DFT results

compound & system & functional & remark & mass-weighted displacement ΔQ between the charge states (+1/0) [amu^½ Å] & largest displacement of an atom between the charge states (+1/0) [Å] \\
\hline
4H-SiC & defect pair of a vacancy on the silicon sublattice and a carbon-on-silicon antisite defect, at two h-type Si lattice sites, spin moment 1 μB in the +1 charge state and 0 μB in the 0 charge state & HSE06 & the same atoms are lower as another defect; may be a broken-symmetry spin state; the spin is unsure & 1.65 & 0.29 \\